DFT results

AlN3Ti2 [#164] by r²SCAN -> volume 10.0 Å³/atom
FeTh [#63] by r²SCAN -> volume 22.8 Å³/atom